DFT results

crystal & space group & system & theory & remark & surface formation energy [J m-2] \\
\hline
MnCo3 & P4/mmm & (110) surface plane, 5.9 Å thick film & PET-OMat-S (machine-learned potential) & - & 2.3 \\
Zr2Ag & I4/mmm & (001) surface plane, 6.0 Å thick film & PBE & doubtful: it includes the strain energy of another functional's geometry & 2.2 \\
Ag2S & Cmcm & (100) surface, 6.9 Å film & PBE & - & 0.3 \\
Hf2Zr2C3N & R-3m & (11-20) surface plane, 8.2 Å thick film & PBEsol & - & 3.5 \\
PdNiSi2 & Pmc21 & (010) surface plane, 11.7 Å thick film & PBE & doubtful: it includes the strain energy of another functional's geometry & 1.7 \\
TiGe2 & Immm & (010) surface, 3.5 Å film & r2SCAN & doubtful: it includes the strain energy of another functional's geometry & 1.0 \\
Ag2PdSn & Pmmn & (100) surface plane, 7.0 Å thick film & LDA & doubtful: it includes the strain energy of another functional's geometry & 1.2 \\
TaW2N3 & P-62c & (10-10) surface, 8.7 Å film & PBE & - & 2.1 \\
β-LiPb & Pm-3m & (110) surface, 12.4 Å film & PBE+D3 & doubtful: it includes the strain energy of another functional's geometry & 0.6 \\
CoPdNi & I4mm & (110) surface, 7.3 Å film & PBEsol & - & 2.3 \\
FeB-type TiSi & Pnma & (100) surface plane, 9.8 Å thick film & PBEsol & doubtful: it includes the strain energy of another functional's geometry & 2.5 \\
Ge3C & R3m & (11-20) surface, 5.5 Å film & r2SCAN & doubtful: it includes the strain energy of another functional's geometry & 0.9 \\